Computed values

HfTaMoSe6 in P63/m | r2SCAN+rVV10 | cell volume per atom 23 Å³/atom
Fe2MoAl in Fm-3m, (331) surface | DFT-r2SCAN | surface energy per unit area 2.5 J/m²
NbMo2O6 (niobium molybdenum oxide) in Pc | r2SCAN+U | bulk modulus 222 GPa
BeV4O9 (beryllium vanadium oxide) in P4/n | r2SCAN+U | calculated Eg^dir 1.66 eV